crystal  space group  method  result
TiRhSi  P21/m  r2SCAN  Rh–Si nearest-neighbor distance 2.37 Å; Ti–Si nearest-neighbor distance 2.63 Å
Ti₂Pd₉Zn  P4/mmm  r2SCAN  Ti–Pd nearest-neighbor distance 2.67 Å; Pd–Pd nearest-neighbor distance 2.73 Å; Pd–Zn nearest-neighbor distance 2.76 Å
SrNi2Sn  Pmma  r2SCAN  Ni–Ni nearest-neighbor distance 2.51 Å; Ni–Sn nearest-neighbor distance 2.56 Å; Sr–Ni nearest-neighbor distance 2.89 Å
Ni₃CuC  Pm3̄m  r2SCAN  Ni–C nearest-neighbor distance 1.86 Å; Ni–Cu nearest-neighbor distance 2.62 Å